crystal & symmetry & system & functional & result \\
\hline
Ge1 Sb1 Se3 & R$\bar{3}$ & [1$\bar{1}$00] axis strained uniaxially by +1% & r2SCAN+D3(BJ) & lowest optical phonon at the zone centre (negative if imaginary) 32.76 cm⁻¹ \\
Al6PAs5 & P-4m2 & - & r2SCAN & lowest optical phonon at the zone centre (negative if imaginary) 69.23 cm⁻¹; mean lattice thermal conductivity at 300 K 56.78 W/(m K); lattice thermal conductivity across the c axis at 300 K 65.09 W/(m K); mean lattice thermal conductivity at 300 K with a single isotope of each element 56.78 W/(m K) \\
Al3 Ba1 Zn2 & P6/mmm & - & PBEsol & lowest optical phonon at the zone centre (negative if imaginary) 99.23 cm⁻¹; resistivity from phonons at 300 K (in the basal plane) 14.31 μΩ cm; resistivity from phonons at 300 K (along c) 12.89 μΩ cm; electron-phonon coupling constant λ 0.462; electrons' mean free path at 300 K 9.845 nm \\
Nb1 S2 Se2 Sn1 & P$\bar{3}$m1 & biaxial ε$_{∥}$ = -1.2%, (0001) plane & r2SCAN+D3(BJ) & lowest optical phonon at the zone centre (negative if imaginary) 28.54 cm⁻¹ \\